Calculated properties

formula	symmetry	case	theory	remark	result	experimental value
tetragonal strontium zirconium tin oxide Sr3Zr2SnO9	P4/mmm, #123	under an applied pressure of 3 GPa	r²SCAN	-	volume per atom 13.8 A^3/atom	-
monoclinic ordered PbSe0.2Te0.8	C2/m, #12	-	GGA-PBE	-	lattice parameter a 15.23 Å; cell parameter along the b axis 4.593 Å; c-axis length 11.25 Å; density ρ 7.877 g/cm^3; mean nearest-neighbour distance 3.205 Å; conventional-cell β 119.5 degrees	-
BiAgPCl	-	two-dimensional crystal, in-plane strain: +1%, biaxial	LDA	without LO-TO splitting	maximum zone-center phonon frequency (no LO-TO splitting) 296 1/cm	-
tetragonal hafnium tungsten oxide HfWO4	P4/mmm, #123	-	PET-OMat-S (machine-learned potential)	-	VRH shear modulus G 133.4 GPa; isotropic Young's modulus in the Voigt–Reuss–Hill (VRH) scheme 339.9 GPa; Poisson's ratio (Hill) 0.274; longitudinal sound speed in the polycrystalline material 6.270 km/s; aggregate shear-wave velocity VS 3.501 km/s; Debye temperature from elastic constants 524.3 K	-
NbSTe	P-6m2	-	PBE+D3(BJ)	-	density ρ 6.513 g/cm^3; mean nearest-neighbour distance 2.637 Å; lattice parameter a 3.392 Å; c-axis length 12.92 Å; mean distance between the niobium site and the 6 closest atoms 2.637 Å	-
tetragonal gadolinium osmium arsenide GdOs2As2	P4/nmm, #129	-	PBE+U	-	highest spin magnetic moment among all atomic sites 6.910 μB	-
CdSnO2	P4mm	-	rev-vdW-DF2	-	hole effective mass mh* harmonically averaged over directions 0.721 m₀	-
rhombohedral magnesium cadmium zinc oxide Mg2CdZnO4	R-3m, #166	-	GGA-PBEsol	without LO-TO splitting	maximum zone-center phonon frequency (no LO-TO splitting) 598 1/cm	-
Ba2HfZrO6	P4/mmm	on the lattice of Pb2HfZrO6	GGA-PBEsol	doubtful	hole effective mass mh* harmonically averaged over directions 1.143 m₀	-
tetragonal zirconium sulfide ZrS	P4/nmm, #129	+2% (100) biaxial strain	LDA (VWN)	-	N(E) within ~0.2 eV of EF 0.669 states/eV per atom; average electron speed at the Fermi level 4.692 10⁵ m/s	-
monoclinic tantalum niobium nitride TaNbN	Cm, #8	-	PET-OMAD-S (machine-learned potential)	-	VRH shear modulus G 114.8 GPa; isotropic Young's modulus in the Voigt–Reuss–Hill (VRH) scheme 298.5 GPa	-
Cu2O	Pn-3m	-	GGA-PBEsol	-	lattice parameter a 4.232 Å; density ρ 6.269 g/cm^3; mean nearest-neighbour distance 1.833 Å	a = 4.27 Å (cuprite, 299 K), density = 6.1 g/cm³